Crystal & Case & Theory & Remark & Core-level Sr 3d binding-energy shift (relative to the perfect crystal) [eV] \\
\hline
antiferrodistortive SrTiO3 & zirconium dopant on a titanium site, charge 0, atom: Sr with 12 O at 2.63 to 2.92 Å, 3.4 Å from the defect & PBEsol ΔSCF on r2SCAN geometries & such values missed their lab check, which had only other elements & 0.06 \\